formula, system, method, remark, fraction of the doped electrons in layer 3 from the bottom at n = 1×10¹³ cm⁻², fraction of the doped electrons in layer 4 from the bottom at n = 1×10¹³ cm⁻², fraction of the doped electrons in layer 1 from the bottom at n = 3×10¹³ cm⁻², fraction of the doped electrons in layer 2 from the bottom at n = 3×10¹³ cm⁻², fraction of the doped electrons in layer 3 from the bottom at n = 3×10¹³ cm⁻², fraction of the doped electrons in layer 4 from the bottom at n = 3×10¹³ cm⁻²
4-layer stack of H-MoTe2 in AbA BcB CaC AbA stacking, "sites lettered from the bottom, anions in capitals, doped by two symmetric gates, carriers at 300 K, atoms held fixed", r2SCAN+rVV10, not checked against measurements, 0.21, 0.08, 0.38, 0.23, 0.18, 0.21
a 4-layer stack of MoS2 in AbA BcB AbA BcB stacking, "sites lettered from the bottom, anions in capitals, doped by two symmetric gates, carriers at 300 K, atoms held fixed", r2SCAN+rVV10, not checked against measurements, 0.29, 0.22, 0.41, 0.08, 0.18, 0.33
4-layer stack of InSe in AbbA BccB AbbA BccB stacking, "sites lettered from the bottom, anions in capitals, doped by two symmetric gates, carriers at 300 K, atoms held fixed", DFT-LDA, not checked against measurements, 0.26, 0.23, 0.25, 0.25, 0.24, 0.25